Q: What does r2SCAN shifted to the HSE06 gap give for Na₂PdTeO₆ (space group P3̄1c)?
A: The direct absorption edge (α = 1 μm⁻¹) is 3.53 eV, the calculated blueshift of the absorption onset from the bandgap is 0.12 eV, the direct absorption edge (α = 10 μm⁻¹) is 3.77 eV, the direct absorption coefficient at 589 nm is 0.00 per μm and the ideal PCE at 0.5 μm absorber thickness (direct transitions only) is 1.1 %.

Q: What does r2SCAN+rVV10 shifted to the HSE06 gap give for CsRb(SH)₂ (space group Pm)?
A: The direct absorption edge (α = 1 μm⁻¹) is 4.29 eV, the calculated blueshift of the absorption onset from the bandgap is 0.06 eV, the direct absorption edge (α = 10 μm⁻¹) is 5.00 eV, the direct absorption coefficient at 589 nm is 0.00 per μm and the ideal PCE at 0.5 μm absorber thickness (direct transitions only) is 0.0 %.

Task: estimate the r2SCAN shifted to the HSE06 gap result for atacamite Cu₂(OH)₃Cl.
Answer: direct absorption edge (α = 1 μm⁻¹) 3.82 eV, calculated blueshift of the absorption onset from the bandgap 0.11 eV, direct absorption edge (α = 10 μm⁻¹) 4.41 eV, direct absorption coefficient at 589 nm 0.00 per μm and ideal PCE at 0.5 μm absorber thickness (direct transitions only) 0.2 %

Task: estimate the r2SCAN shifted to the HSE06 gap result for BaZrSi₂O₇ (space group C2).
Answer: direct absorption edge (α = 1 μm⁻¹) 6.30 eV, calculated blueshift of the absorption onset from the bandgap 0.21 eV, direct absorption edge (α = 10 μm⁻¹) 6.49 eV, direct absorption coefficient at 589 nm 0.00 per μm and ideal PCE at 0.5 μm absorber thickness (direct transitions only) 0.0 %